DFT results

Within PBE, NbWC2 in P-6m2 is found to have a shear modulus of 184 GPa and a Young's modulus of 463 GPa.